Simulation summary

## ordered RuAl$_{0.75}$In$_{2.25}$ (space group #1)
DFT-PBEsol results
minimum optical phonon frequency ω$_{min}$ at the Γ point (imaginary modes negative): 45.24 cm-1

## MgPd3Pt2 (space group P-3m1), on the lattice of MgPd3Ag2
DFT-PBEsol results
minimum optical phonon frequency ω$_{min}$ at the Γ point (imaginary modes negative): 79.46 cm-1

## Ga5AlN6 (space group Cmmm)
DFT-r2SCAN results
minimum optical phonon frequency ω$_{min}$ at the Γ point (imaginary modes negative): 160.3 cm-1
average high-frequency dielectric constant: 6.801
isotropically averaged refractive index n(λ → ∞): 2.608

## PtGaAl$_2$ (space group #63)
DFT-PBEsol results
minimum optical phonon frequency ω$_{min}$ at the Γ point (imaginary modes negative): 71.60 cm-1
electron-phonon mass enhancement parameter λ: 0.402
mean free path of electrons at 300 K: 9.352 nm

## Ba$_3$OTe$_2$ (space group #164)
DFT-PBEsol results
minimum optical phonon frequency ω$_{min}$ at the Γ point (imaginary modes negative): -60.61 cm-1

## Cu$_3$ZnN (space group #221)
SevenNet-0 (machine-learned potential) results
minimum optical phonon frequency ω$_{min}$ at the Γ point (imaginary modes negative): 63.65 cm-1

## Bi2Se3 (space group P21/m)
DFT-PBEsol results
minimum optical phonon frequency ω$_{min}$ at the Γ point (imaginary modes negative): 35.96 cm-1
mean phonon thermal conductivity κ$_{ph}$ at a temperature of 300 K: 1.470 W/(m·K)
lattice thermal conductivity (κ$_{xx}$ + κ$_{yy}$ + κ$_{zz}$)/3 at 300 K with one isotope per element: 1.473 W/(m·K)
experiment: Bi2Se3 (R-3m): thermal conductivity = 0.024 W/(cm K) (298 K, lattice part)

## TaRh2Zn (space group I4/mmm)
DFT-PBEsol results
minimum optical phonon frequency ω$_{min}$ at the Γ point (imaginary modes negative): 133.7 cm-1
ρ$_{ph}$(300 K) in the ab plane: 32.07 μΩ-cm
phonon-limited electrical resistivity ρ$_c$ at 300 K: 5.376 μΩ-cm
electron-phonon mass enhancement parameter λ: 0.233
mean free path of electrons at 300 K: 12.77 nm

## MgFeO4 (space group Pnc2)
DFT-r2SCAN results
minimum optical phonon frequency ω$_{min}$ at the Γ point (imaginary modes negative): 83.36 cm-1

## ordered Ge$_{1.5}$Sn$_{1.5}$C (space group #160)
DFT-r2SCAN results
minimum optical phonon frequency ω$_{min}$ at the Γ point (imaginary modes negative): 26.70 cm-1

## In5AlSb6 (space group Pmm2)
DFT-PBEsol results
minimum optical phonon frequency ω$_{min}$ at the Γ point (imaginary modes negative): 31.79 cm-1
mean phonon thermal conductivity κ$_{ph}$ at a temperature of 300 K: 8.451 W/(m·K)
lattice thermal conductivity (κ$_{xx}$ + κ$_{yy}$ + κ$_{zz}$)/3 at 300 K with one isotope per element: 8.488 W/(m·K)

## Sc3Zr2TiCo6 (space group Cmmm), -2.4% biaxial strain in the (001) plane
DFT-r2SCAN results
remark: doubtful
minimum optical phonon frequency ω$_{min}$ at the Γ point (imaginary modes negative): 120.6 cm-1

## In$_2$Ga$_2$BAs$_5$ (space group #119), +1.5% uniaxial deformation along [110]
GAM results
minimum optical phonon frequency ω$_{min}$ at the Γ point (imaginary modes negative): 44.88 cm-1

## Zr$_2$MoAu (space group #225), +1% biaxial strain parallel to (001)
DFT-r2SCAN results
minimum optical phonon frequency ω$_{min}$ at the Γ point (imaginary modes negative): 121.0 cm-1

## ZrWO4 (space group Pc)
PET-OMat-S (machine-learned potential) results
minimum optical phonon frequency ω$_{min}$ at the Γ point (imaginary modes negative): 104.7 cm-1

## BaSrLuAsO$_6$ (space group #216)
DFT-PBEsol results
minimum optical phonon frequency ω$_{min}$ at the Γ point (imaginary modes negative): 20.91 cm-1
average high-frequency dielectric constant: 4.435
isotropically averaged refractive index n(λ → ∞): 2.106
optical anisotropy Δn (n$_e$ − n$_o$): 0.000

## Mo$_2$RuIr$_5$Al$_4$ (space group #139), -1.6% uniaxial deformation along [100]
DFT-PBEsol results
minimum optical phonon frequency ω$_{min}$ at the Γ point (imaginary modes negative): 100.8 cm-1

## Hf3Ru2Pd (space group P4/mmm)
SevenNet-l3i5 (machine-learned potential) results
minimum optical phonon frequency ω$_{min}$ at the Γ point (imaginary modes negative): 32.68 cm-1

## Ba$_2$InO$_3$F (space group #129), biaxially strained by +2% in the (001) plane, cell otherwise fixed
DFT-r2SCAN results
minimum optical phonon frequency ω$_{min}$ at the Γ point (imaginary modes negative): 40.52 cm-1
average high-frequency dielectric constant: 3.602
isotropically averaged refractive index n(λ → ∞): 1.898
optical anisotropy Δn (n$_e$ − n$_o$): -0.060

## delafossite CuGaO$_2$, biaxially strained by +1% in the (10-10) plane, cell otherwise fixed
PET-OMat-S+D3(BJ) (machine-learned potential) results
minimum optical phonon frequency ω$_{min}$ at the Γ point (imaginary modes negative): 123.5 cm-1

## YNiNS (space group #166)
rVV10 results
minimum optical phonon frequency ω$_{min}$ at the Γ point (imaginary modes negative): -30.67 cm-1

## Ga$_5$P$_2$As$_2$Sb (space group #160), at a pressure of 6 GPa
DFT-r2SCAN results
minimum optical phonon frequency ω$_{min}$ at the Γ point (imaginary modes negative): 38.51 cm-1

## Cd2Sn2P3Sb (space group C2), +3% biaxial strain in the (010) plane
DFT-PBEsol results
minimum optical phonon frequency ω$_{min}$ at the Γ point (imaginary modes negative): 49.24 cm-1

## AuPt2Sn (space group P4/mmm)
DFT-PBEsol results
minimum optical phonon frequency ω$_{min}$ at the Γ point (imaginary modes negative): 56.39 cm-1